First-principles data

bare Co(0001), surface Co atom (bonded to H and 9 Co, and to C of the adsorbate; level with the adsorbate-free surface's top heavy atom) beside intact adsorbed CoCp2, coverage 1.19 per nm² by r²SCAN ΔSCF on r²SCAN+rVV10 geometries (remark: its lab check passed, but had no case like this; partly dissociated, with a bond stretched by over 18%; at best metastable, as a reacted form is lower; about the mean of a spin-split line) → Co 2p3/2 core-level shift with respect to the substrate line -0.08 eV, initial-state part of BE(Co 2p3/2) − BE(substrate Co 2p3/2) -0.14 eV, relaxation contribution to the Co 2p3/2 chemical shift with respect to the substrate peak 0.06 eV